First-principles data

Q: What does r2SCAN+rVV10 give for Yb2Sr3As3 [P63/mcm, No. 193]?
A: The volume is 28 Å³/atom.

Task: estimate the DFT (PBEsol) result for YCa5Ge3 [Imm2, No. 44].
Answer: shear modulus 25 GPa and Young's modulus 62 GPa

Q: What does DFT (r2SCAN) give for Co5FeSc2B2 [P4/mbm, No. 127]?
A: The shear modulus is 124 GPa and the Young's modulus is 306 GPa.

Task: estimate the r2SCAN, harmonic result for Ag3SbO4 [P4122, No. 91].
Answer: lowest optical phonon at Γ (negative if imaginary) by r2SCAN -24 cm⁻¹, highest phonon at Γ without the LO shift by r2SCAN 632 cm⁻¹, lowest phonon among the waves that double the cell (negative if imaginary) by r2SCAN -18 cm⁻¹, most imaginary phonon (negative, or 0 if there is none) by r2SCAN -24 cm⁻¹ and top of the phonon spectrum by r2SCAN 635 cm⁻¹

Task: estimate the r2SCAN+rVV10 result for a (110)-oriented BiZrTh surface [I4/mmm, No. 139].
Answer: surface energy 1.4 J/m2

Q: What does DFT (r2SCAN) give for a (001)-oriented AlCuPt4 surface [C2/m, No. 12]?
A: The work function is 5.8 eV.

Q: What does hybrid DFT (HSE06) give for Ge4Re3Te3 [Im-3m, No. 229]?
A: The computed least direct gap is 1.14 eV.

Q: What does r2SCAN+rVV10 give for Ga2Se5 [C2]?
A: The density is 5.03 g/cm³, the energy above competing phases is 29 meV/atom and the cohesive energy is 3.26 eV/atom.

Task: estimate the HSE06, as a correction to r2SCAN result for a (0001)-oriented K4Cs2SeS2 surface [P-3m1, No. 164].
Answer: ionisation energy by HSE06 at the most stable face 2.95 eV and electron affinity by HSE06 -0.04 eV

Task: estimate the G0W0 from r2SCAN result for TlCrReO8 [P-3].
Answer: computed band gap by G0W0 3.82 eV

Q: What does DFT (r2SCAN) give for Be2Pt3Th [P6/mmm, No. 191]?
A: The formation energy is -1.0 eV/atom.

Q: What does DFT (r2SCAN) give for PtRu [R-3m, No. 166]?
A: The volume is 14 Å³/atom.

Q: What does RPBE give for a (001)-oriented Bi4PtRh3SrK surface [P4/nmm, No. 129] (remark: relaxed again to a volume 10% larger than its try's)?
A: The adsorption energy of H by RPBE is 0.20 eV, the adsorption energy of S by RPBE is -0.30 eV and the adsorption energy of H less that of S by RPBE is 0.49 eV.

Q: What does DFT (r2SCAN) give for BaLaAlTiO6 [P4mm]?
A: The bulk modulus is 190 GPa.

Task: estimate the hybrid DFT (HSE06) result for Al4BiSb3 [I-42m].
Answer: computed band gap 1.5 eV

Q: What does hybrid DFT (HSE06) give for W2SeS3 [Cmce, No. 64]?
A: The computed least direct gap is 2.09 eV and the computed band gap with spin-orbit coupling is 1.66 eV.